Simulation summary

PBEsol on HSE06 geometries gives Cu replacing Y in C-type O3Y2 (charge -1, spin 1/2, on the Y site with 6 O at a mean 2.28 Å, about C1 symmetry, nucleus: Cu with 4 O at 1.96 to 2.13 Å, part of the defect and with the most spin) (remark: transition-metal guests' couplings missed their lab check; much of the isotropic part may be the PAW potential's error; the orbital term is left out, and may be large) an isotropic ⁶³Cu hyperfine coupling a of -228 MHz.

DD-PBE0 on HSE06 geometries predicts that a complex of an interstitial Cu atom and C replacing O in monoclinic HfO2 in P21/c (charge 0, spin 1/2, on the O site with 4 Hf at a mean 2.20 Å, about C1 symmetry, nucleus: Cu with 1 C at 1.87 Å, 2 O at 1.91 to 1.98 Å and 3 Hf at 2.59 to 2.72 Å, part of the defect, 1.87 Å from the atom with the most spin) (remark: transition-metal guests' couplings missed their lab check; much of the isotropic part may be the PAW potential's error; the orbital term is left out, and may be large) has an isotropic ⁶³Cu hyperfine coupling a of -114 MHz.